BaSrCrNbO6 (space group F-43m), spins ferromagnetic / GAM / magnetic moment 0.30 μB per atom
SrPb5Te6 (space group C2/m), biaxially strained by +3% in the (001) plane / HSE06 / electron effective mass 0.20 electron masses
Bi2S3 (bismuth(III) sulfide) (space group P31c), biaxially strained by -1.6% in the (0001) plane / PBEsol / theoretical smallest direct gap 0.299 eV; vs lab value: Bi2S3 (Pnma): smallest direct gap 1.7 eV (electrodeposited film)
Sc2Ru3Co (space group R-3m), +2% [0001] uniaxial strain / PBEsol / mean transverse strain -0.519 %
Li6PO5I (space group F-43m), (001) biaxial strain, ε_∥ = +3%, ε_⊥ = 0 / PBEsol / electron effective mass 0.50 electron masses
Re5Fe3 (space group Cmmm) / LDA (remark: without LO-TO splitting) / highest zone-center phonon 240 cm⁻¹
NaBa4Ta3O12 (space group Im-3m), shear strain of +1.5% between the [110] and [001] directions / HSE06 / electron effective mass 0.77 electron masses
InSiP (space group R3m) / r²SCAN / density 4.054 g/cm³ / mean distance to the nearest neighbour 2.424 Å / lattice constant a 4.040 Å / lattice constant c 30.22 Å / mean distance from the In site to its 4 nearest neighbours 2.538 Å
Ge2W (space group I4/mmm) / r²SCAN / density of states within about 0.2 eV of the Fermi level 0.208 states/eV per atom / mean Fermi velocity 4.689 10⁵ m/s
VWZn (space group P3m1), biaxially strained by +2% in the (11-20) plane / BEEF-vdW / volume 15.1 Å³ per atom
MoNbSe2Te2 (space group P3m1) / r2SCAN+rVV10 / density 7.027 g/cm³ / mean distance to the nearest neighbour 2.638 Å / lattice constant a 3.514 Å / lattice constant c 13.30 Å / mean distance from the Mo site to its 6 nearest neighbours 2.653 Å
RhCo6Pt (space group P-6m2) / LDA / lowest optical phonon at the zone centre (negative if imaginary) 103.3 cm⁻¹